HfLaNi₁₀ in Pmmm by DFT-r2SCAN => N(E_F) 0.71 per eV per atom
Ce₆O₁₂W in R-3 by r2SCAN+U => mean Bader effective charge Q_B of Ce 2.19 e, mean Bader effective charge Q_B of W 2.88 e, mean Bader effective charge Q_B of O -1.33 e
C₁₁H₁₄BCoF₄ in Cc by r2SCAN+rVV10 => density-of-states mass of conduction electrons 2.2 m_e, effective conduction band density of states (300 K) 8.4e+19 cm⁻³, ΔE to next CB 0.18 eV, hole effective mass m_p* 16 m_e, valence band DOS mass 10 m_e, effective density of states in the valence band at room temperature 8.4e+20 cm⁻³
Ca₂N₄TaY in P2/m by DFT-r2SCAN => calculated direct gap E_g^dir 0.26 eV, calculated band gap including spin-orbit coupling 0.26 eV
KNaCaSn in F-43m by DFT-r2SCAN => nearest-neighbour K–Ca distance 3.41 Å, nearest-neighbour K–Na distance 3.41 Å, nearest-neighbour Na–Sn distance 3.41 Å
Sc5AgGa4 in P4/mmm by DFT-r2SCAN => colour parameter L* 80, a* value -1, color parameter b* 2, colour coordinate C* (CIELAB) 2
AgCl₆TeTl in P312 by r2SCAN+rVV10 => m* of holes parallel to the (001) plane 3.9 m_e, hole mass parallel to the c-axis 2.1 m_e
AuNbNiTi in P4mm by DFT-r2SCAN => absolute value of eQV_zz/h at the niobium nucleus 44.9 MHz, highest zero-field quadrupole resonance frequency of the Nb nuclei 7.48 MHz, zz component of the Ni electric-field-gradient tensor in its principal axis system -3.91 ×10²¹ V/m², (V_xx − V_yy)/V_zz at the Ni site 0.00, absolute value of eQV_zz/h at the nickel nucleus 15.3 MHz, highest zero-field quadrupole resonance frequency of the Ni nuclei 7.65 MHz
Ni₃RuSi₄Y₂ in P-4m2 by DFT-r2SCAN => bulk modulus K 157 GPa
Nb3Cr3N in Fd-3m by DFT-r2SCAN => N(E_F) 0.69 per eV per atom
La₂OScZr in P4/mmm by DFT-r2SCAN => ε″ (interband, 0.5 eV) 47, ε″ (interband, 0.75 eV) 65, ε″ (interband, 1 eV) 48, ε″ (interband, 1.25 eV) 38, ε″ (interband, 1.5 eV) 32, ε″ (interband, 2 eV) 17
EuPtSb in Pnma, Mössbauer hyperfine parameters of 121Sb by DFT-r2SCAN => quadrupole coupling eQV_zz at the Sb site -3.67 mm/s, zz component of the Sb electric-field-gradient tensor in its principal axis system 8.37 ×10²¹ V/m²